compound	case	theory	remark	average Bader charge of added F bonded to 2 Al, at least one of which lies more than 0.6 Å above it [e]	mean F–Al bond distance for added F coordinated to 2 Al and lying more than 0.6 Å below at least one of them [angstrom]
HF-loaded (4.0 per nm²) AlN(0001) with 75 % F coverage relative to top-layer Al	cell area 1.00 nm²	r²SCAN+rVV10	a rebuilt layer, which a real surface needn't reach; the polar slab has an unscreened field	-0.92	1.795